Formula, Space group, Case, Functional, Seebeck coefficient at 600 K and a hole concentration of 10¹⁹ cm⁻³ in the constant relaxation time approximation [μV/K], Transport effective mass at a hole density of 10¹⁹ cm⁻³ and 600 K [m_0], Fermi surface complexity factor at a hole concentration of 10¹⁹ cm⁻³ and 600 K, Power factor S²σ at optimal hole doping at 600 K for a relaxation time of 10 fs [μW/(cm K²)], Maximum p-type power factor along the best axis at 600 K (τ = 10 fs) [μW/(cm K²)], p-type power factor anisotropy at 600 K (best-axis peak over worst-axis value at the same doping)
GePb2Se2Te, "P3m1, No. 156", "temperature: 600, bands: hse06, doping: 19", "Boltzmann transport at a constant relaxation time (r²SCAN's bands fitted to HSE06's, with spin-orbit coupling)", 354, 0.26, 5.4, 56.1, 65.5, 1.2
barium diselenide, "C2/c, No. 15", "temperature: 600, bands: hse06, doping: 19", "Boltzmann transport at a constant relaxation time (r²SCAN's bands fitted to HSE06's, with spin-orbit coupling)", 517, 1.61, 2.3, 28.0, 52.4, 12.2
Cu3GaHgSiTe8Zn2, "P222, No. 16", "temperature: 600, bands: hse06, doping: 19", "Boltzmann transport at a constant relaxation time (r²SCAN's bands fitted to HSE06's, with spin-orbit coupling)", 346, 0.51, 1.7, 14.7, 15.2, 1.1